Calculated properties

| Formula | Symmetry | Case | lab value | Functional | Remark | Result |
|---|---|---|---|---|---|---|
| La2Br4ICl | Amm2 | at 2 GPa | - | HSE06 | - | theoretical band gap 3.26 eV |
| tetragonal SrNiZnAl$_{2}$ | I4mm | with the lattice vectors of SrPtZnAl$_{2}$ | - | HSE06 | without LO-TO splitting | highest optical phonon frequency at Γ 267 cm-1 |
| AuYO2 | P63/mmc | - | - | r2SCAN | doubtful: the gap is so narrow that the bands may be crossed or inverted | theoretical min. direct gap 0.741 eV |
| CsKRb2Br4F4 | Amm2 | - | - | PBEsol | - | directionally averaged hole effective mass (harmonic mean) 2.280 m0; modulus of rigidity (Hill average) 7.06 GPa; aggregate Young's modulus Y (VRH) 19.04 GPa; ω$_{max}$(Γ) of the simulation cell 295.1 cm-1; ΔE$_{mix}$ vs. I4mm CsRbBr$_{2}$F$_{2}$ and I4mm KRbBr$_{2}$F$_{2}$ 6.107 meV per atom; Poisson's ratio from the Hill-averaged bulk and shear moduli 0.349 |
| LiAg2Sc3O6 | C2/m | - | - | PBEsol | - | CBM effective mass 0.70 m0 |
| Ag3Pt4Zn | I4/mmm | - | - | PET-OMAD-S (machine-learned potential) | - | compression modulus 182 GPa |
| monoclinic YScSeS | Pm | - | - | HSE06 | - | E$_{form}$ -1.99 eV atom⁻¹ |
| Zn2GeO4 | Cmmm | - | Zn2GeO4 (R-3): density 4.823 g/cm³ | HSE06 | - | volumetric mass density 6.086 g/cm^3; mean nearest-neighbor separation 1.885 Å; cell length a 5.468 Å; b lattice parameter 8.772 Å; lattice parameter c 3.042 Å; mean Ge-site bond distance (CN = 6) 1.934 Å |